First-principles data

HfRh3 in Pm-3m, Ti substituting for Hf, 1 in 8; r²SCAN; substitution energy 0.60 eV
ordered Ge0.25Si0.75O2 in C2, No. 5, substitutional tin on the silicon site (site 2 of 2), on 1 of 6 sublattice sites; PET-OMat-S (machine-learned potential); substitution energy 4.69 eV
indium phosphide InP in I-4m2, No. 119, substitutional carbon on the phosphorus site, doped at 1 in 16, biaxially strained by -1.5% in the (001) plane; SevenNet-0 (machine-learned potential); substitution energy 3.33 eV
potassium iron arsenide KFe2As2 in I4/mmm, No. 139, substitutional platinum on the iron site, on 1 of 10 sublattice sites; r²SCAN (remark: doubtful: it includes the strain energy of another functional's geometry); substitution energy -2.57 eV